DFT results

* α-cristobalite SiO₂(101) terminated by 4.9 non-geminal single silanol groups per nm², reaction O-Hf(NEt2)3* + O → O-Hf(NEt2)2(NEtCHMe)* + OH (hydrogen abstraction by a radical; following O-H* + Hf(NEt2)4 → O-Hf(NEt2)3* + HNEt2; the grafted Hf is bonded to one O and one OH of the surface), 1.63 nm² surface cell: r2SCAN+rVV10 change in the reaction energy on including ZPE, for separated reactants going to separated products -0.16 eV
* Ru(0001) surface with a 1/4 ML p(2×2) oxygen adlayer in hcp hollow sites, O atom (bonded to C, and to Ru of the surface) of intact adsorbed COS, surface concentration Γ = 0.99 nm⁻²: r2SCAN ΔSCF on r2SCAN+rVV10 geometries (remark: its lab check passed, but had no case like this; partly dissociated, with a bond stretched by over 18%; at best metastable, as a reacted form is lower) O 1s XPS peak position on a Fermi-referenced binding-energy scale calibrated with one measured line 530.51 eV
* reaction IrO(Cp)* → Ir(Cp)* + O* on Ir(111): rev-vdW-DF2 (remark: the barrier may be far too high, as the path may not begin at the reactant's lowest pose) stretched Ir-O bond length in the TS geometry (bond breaking) 2.45 Å, absolute value of the transition-state imaginary frequency, frozen slab 262 cm⁻¹, net Bader charge of the adsorbate at the transition state -0.30 e, ΔE_ZPE‡ for the forward reaction 0.01 eV
* amorphous In-Ga-Zn oxide (In:Ga:Zn = 1:2:1), O atom (neighbours Ga at 1.86 Å (which has 4 O), Zn at 1.99 Å (4 O), In at 2.24 Å (5 O)), defect-free, quenched sample 3: HSE06 ΔSCF on r2SCAN geometries (remark: not checked against measurements; a learned potential made the glass) O 1s core-level shift (CLS) from the mean O binding energy in the pristine film 0.07 eV
* hexagonal hafnium diboride (HfB₂) (#191), migration of the copper interstitial: optB86b-vdW on r2SCAN geometries (remark: not checked against measurements) migration barrier within the (001) plane 2.59 eV, barrier to long-range 3D migration 2.79 eV, E_int − E_min, with E_int for the true interstitial and E_min for the lowest-energy form, on a host site 2.22 eV, Em for the direct interstitial mechanism, solute never residing on a host site 0.37 eV
* amorphous In-Zn oxide (In:Zn = 1:5), O atom (bonded to 2 In and 2 Zn; 3.99 Å from the defect) at interstitial H (charge -1; as a hydroxyl; nearest metals Zn at 2.4 Å, Zn at 2.5 Å, In at 2.6 Å, Zn at 2.7 Å and In at 2.9 Å): DFT (r2SCAN) (remark: such values missed their lab check; a learned potential made the glass; it may ionize in a larger cell; metals trap two of the electrons, and in HSE06 such forms are almost never as stable as charge +1) ¹⁷O quadrupolar coupling constant C_Q 4.16 MHz, asymmetry ηQ of the quadrupole coupling tensor 0.73
* amorphous indium-gallium oxide (1:1 In:Ga), O atom (of a hydroxyl; neighbours Ga at 1.95 Å (which has 5 O), In at 2.09 Å (6 O), In at 2.49 Å (6 O); H at 0.971 Å; 0.97 Å from the defect) at interstitial H (charge +1; as a hydroxyl; nearest metals Ga at 2.5 Å, Ga at 2.6 Å, In at 2.7 Å, In at 3.0 Å and In at 3.0 Å): r2SCAN with a full core hole (remark: such values missed their lab check; a learned potential made the glass) change in oxygen K-edge X-ray absorption onset energy from that of the same atom without the defect 2.52 eV, E_centroid(with defect) − E_centroid(without defect) for the same atom's O K-edge absorption 1.04 eV
* free pair of neutral antimony and platinum atoms, ΔE = E_pair − ΣE_atom, lowest electronic state identified: scalar-relativistic MP2 (remark: not checked against measurements; lacks spin-orbit coupling, which matters here) E_int at R = 1.2 Å 133.6 eV, E_int at R = 1.3 Å 84.72 eV, E_int at R = 1.4 Å 53.04 eV, E_int at R = 1.5 Å 31.99 eV, E_int at R = 1.6 Å 18.36 eV, E_int at R = 1.8 Å 3.947 eV
* β-Si₃N₄(0001) (6.0 NH₂/nm², 6.0 NH/nm²), N atom (in C4H11NSi; bonded to 2 C and Si) of the adsorbed product of the step N-SiH2(NEt2)* + H → N-SiH2(NEtCHMe)* + H2 (earlier: SiH2(NEt2)2 binds at N-H and loses NEt2 as HNEt2), surface concentration Γ = 0.67 nm⁻²: PBEsol ΔSCF on r2SCAN+rVV10 geometries (remark: not checked against measurements; the product may have lower forms) core-level N 1s binding-energy shift (relative to N bonded to 2 C and Si in gaseous SiH2(NEt2)2) -0.60 eV
* bond scission in adsorbed TiI₄ yielding TiI₃* + I* on the Si/Ti-terminated (131) plane of the C54 polymorph of TiSi₂ (Miller indices for a < b < c): harmonic transition-state theory on r2SCAN+rVV10//rev-vdW-DF2 (remark: the same calculation in rev-vdW-DF2 missed its lab check on barriers; the saddle has no imaginary mode on a rigid slab; it probably has a faster way to split) base-10 logarithm of the forward reaction rate constant in s⁻¹ at 200 °C 12.1, base-10 logarithm of the forward reaction rate constant in s⁻¹ at 300 °C 12.2, base-10 logarithm of the forward reaction rate constant in s⁻¹ at 400 °C 12.2, common logarithm of the rate constant of the back reaction in s⁻¹ per site, at 300 °C and unit coverages 6.6, log10 γ at 300 °C, γ = reaction probability per gas-surface collision 0.0
* the reaction CH3CH* → CH2CH* + H* on Co/Si-terminated CoSi(100): harmonic transition-state theory on rev-vdW-DF2 (remark: this method missed its lab check on barriers) base-10 logarithm of the forward reaction rate constant in s⁻¹ at 200 °C 11.1, base-10 logarithm of the forward reaction rate constant in s⁻¹ at 300 °C 11.5, base-10 logarithm of the forward reaction rate constant in s⁻¹ at 400 °C 11.8, common logarithm of the rate constant of the back reaction in s⁻¹ per site, at 300 °C and unit coverages 10.0
* amorphous TiO₂ surface with an OH density of 4.1 nm⁻², reaction O-H* + MoO2(acac)2 → O-MoO2(acac)* + Hacac (MoO2(acac)2 = bis(acetylacetonato)dioxomolybdenum), 1.46 nm² supercell: optB88-vdW//r2SCAN+rVV10 (remark: r2SCAN+rVV10 missed its lab check on barriers; a lower path may exist; a lower, reacted state exists; one patch of a glass that a learned potential made; the saddle may be that of another motion) surface reaction barrier starting from the adsorbed state 0.84 eV